First-principles data

[r2SCAN+U] NbCrCa2O6 (P2_1/c), evaluated at temperature T = 600 K: lattice thermal conductivity κ_L in the a direction = 3.8 W/m·K, LTC along the b-axis = 3.5 W/m·K, lattice thermal conductivity κ_l in the c direction = 3.9 W/m·K
[DFT-r2SCAN] LuRbO2 (R-3m), evaluated at temperature T = 300 K: lattice thermal conductivity κ_L in the a direction = 11 W/m·K, LTC along the b-axis = 11 W/m·K, lattice thermal conductivity κ_l in the c direction = 5.1 W/m·K